First-principles data

Formula & Space group & Case & Method & Remark & Result \\
\hline
the reaction (CH3)2NNH2* → N(CH3)2* + NH2* on Rh(111) precovered with 6.0 Cl per nm² & - & 1.01 nm² cell & harmonic transition-state theory on RPBE//rev-vdW-DF2 & the layer rearranges into a higher form than its reference, and a lower one may exist; any barrier to entering the layer is left out; may be too fast, as any rise to the separated fragments isn't counted & log10 of the reaction probability per collision from the gas (300 °C, if the layer doesn't block it) -11.4 \\
amorphous In-Ga-Zn oxide (In:Ga:Zn = 1:2:1) & - & Ga atom (neighbours O at 1.97, 1.99, 2.00 and 2.00 Å; H at 1.57 Å; nearest metal Ga at 2.99 Å; 1.57 Å from the defect) at interstitial H (charge -1; as H on metal; nearest metals Ga at 1.6 Å, Ga at 2.7 Å, Ga at 2.9 Å, Zn at 3.2 Å and Zn at 3.4 Å) & HSE06 on r²SCAN geometries & such values missed their lab check; a learned potential made the glass; usually not the lowest form at this charge & quadrupole coupling C_Q of ⁷¹Ga -35.0 MHz; field-gradient asymmetry η 0.61 \\
gaseous Zn(SiMe3)2 & - & name: bis(trimethylsilyl)zinc & binary-encounter-Bethe (BEB) theory on G0W0 levels//ωB97X-D3(BJ) & not checked against measurements & total electron-impact ionization cross section at 50 eV 29.8 Å²; total electron-impact ionization cross section at 70 eV 30.8 Å²; total electron-impact ionization cross section at 100 eV 29.4 Å²; total electron-impact ionization cross section at 200 eV 23.0 Å²; total electron-impact ionization cross section at 500 eV 13.5 Å²; total electron-impact ionization cross section at 1000 eV 8.25 Å² \\
vacuum-separated ZrO2 (011) slab containing 8 cation planes and constructed from the non-centrosymmetric orthorhombic structure (space group Pca2_1) & - & bulk P along [001], 3 surface oxygen per face per 38 Å² cell replaced, each by 2 fluorine atoms & r²SCAN+rVV10 & not checked against measurements; the k-mesh can miss a band edge & ionisation energy (polarization's positive face) 8.95 eV; electron affinity (polarization's positive face) 4.60 eV; electron affinity (polarization's negative face) 4.97 eV \\
reaction Ru(Me-amd)2(CO)2* → Ru(Me-amd)(CO)2* + Me-amd* on Ru/Si-terminated CsCl-type RuSi(110) & - & Me-amd: N,N'-dimethylacetamidinate & rev-vdW-DF2 & this method puts whole depositions too far uphill & reaction energy (each species adsorbed separately) -2.64 eV \\
water-induced Ta–O bond scission in aqueous TaO(OH)2-OTaO(OH)2 (a molecular model of Ta2O5) & - & extra explicit H2O: 4, medium: pure water, reaction: hydrolysis & ωB97M-V/SMD//B3LYP-D4 & this method missed its lab check; the metal has fewer neighbors than in many solids, so may react far more easily than its film; the metal may hold too few waters; ωB97M-V's barriers on metals are below measured ones; forms with a further bridge, which can be much lower, were left out & Gibbs energy barrier at 25 °C (largest rise from the reactants or any minimum reached first) 65.8 kJ/mol; log10 of the Eyring rate per bond in s⁻¹ (25 °C, in pure water) 1.3 \\
amorphous SiO2 with 4.1 OH per nm² & - & reaction O-H* + O-Nb(OEt)4* → (O)2Nb(OEt)3* + EtOH (later ligand exchange; following O-H* + Nb(OEt)5 → O-Nb(OEt)4* + EtOH; the grafted Nb is bonded to one O and one OH of the surface), 1.45 nm² cell & transition-state theory on RPBE//r²SCAN+rVV10 & r2SCAN+rVV10 missed its lab check on barriers; one patch of a glass that a learned potential made & log10 of the rate constant of crossing the barrier in s⁻¹ (100 °C) 8.6; log10 of the rate constant of crossing the barrier in s⁻¹ (200 °C) 9.4; log10 of the rate constant of crossing the barrier in s⁻¹ (300 °C) 9.9; log10 of the rate constant of crossing the barrier in s⁻¹ (400 °C) 10.2 \\
the reactant complex of the gas-phase insertion TaI5 + SiHCl → Ta(SiHClI)I4 & - & singlet & ωB97M-V//ωB97X-D3(BJ) & not checked against measurements & enthalpy at 298 K relative to the separated reactants -114.9 kJ/mol \\
Pt & Fm-3m & free-standing 1.13 nm thick (111) film, 5 atomic layers, with 7.5 F atoms/nm² adsorbed in an ordered layer on the top face & r²SCAN on rescaled PBEsol geometries & not checked against measurements & adsorption energy per F atom (against ½ F2, negative if bound, without zero-point energy) -2.00 eV \\
ZnO & P63mc & wurtzite structure, under a constant hydrostatic pressure of 8 GPa, in shear on (0001) along [1-100], other stresses relaxed, stress and strain counted from the hydrostatic state & r2SCAN & - & volume change (at 1.4% shear strain) 0.0 %; volume change (at 3.5% shear strain) -0.1 %; volume change (at 7% shear strain) -0.3 %; volume change (at 10.5% shear strain) -0.6 %; volume change (at 14% shear strain) -1.0 %; volume change (at 17.5% shear strain) -1.6 % \\
gas-phase dissociative electron attachment e⁻ + Ge(MeCp)2 → Ge(MeCp) + MeCp⁻ & - & - & ωB97M-V//ωB97X-D3(BJ) & not checked against measurements & thermochemical threshold energy at 0 K 1.10 eV \\
Ca-Mo co-doped m-ZrO2 (P21/c), 6.25 cat% Ca and 6.25 cat% Mo & - & fully relaxed, single Zr28Ca2Mo2O64 SQS & r2SCAN & not checked against measurements & energy relative to the polar Pca21 phase -35.3 meV per formula unit \\
β-Si3N4(0001) with a mixed termination of 6.0 NH2 nm⁻² and 6.0 NH nm⁻² & - & etch step (*N)2(*NH)HfF + HF(g) → (*N)2HfF2···*NH2 (HF adding across the Hf-N back bond (to *NH); Hf in place of the reacting Si atom; the site also has a dative bond to *NH), simulation box with 1.50 nm² in-plane area & RPBE//r²SCAN+rVV10 & not checked against measurements & adsorption energy before reaction (negative if bound) -0.42 eV; reaction energy (from the separated reactants to the product) -1.02 eV \\
CHC(C)CH(O)CC* fragmentation step giving CHC(C)CHO* + C2* on an Ir(100) slab & - & - & optB88-vdW//rev-vdW-DF2 & not checked against measurements & reaction energy (each species adsorbed separately) -0.39 eV \\
reaction intermediate (ZrF4 + SiF2 → Zr(SiF3)F3, insertion, gas phase) & - & singlet state, old and new bonds both present & r²SCAN-D4//ωB97X-D3(BJ) & not checked against measurements & enthalpy at 298 K relative to the separated reactants -82.1 kJ/mol \\
the reaction TaBr5(g) + 4/3 (CH3)2NNH2(g) → TaN(s) + CH3NCH2(g) + 2/3 HCN(g) + 5 HBr(g) & - & - & optB88-vdW//rev-vdW-DF2 & this method missed its lab check, putting depositions too far uphill & electronic reaction energy 3.00 eV; reaction free energy with each gas at 1 bar (200 °C) -0.57 eV; reaction free energy with each gas at 1 bar (300 °C) -1.17 eV; reaction free energy with each gas at 1 bar (400 °C) -1.76 eV \\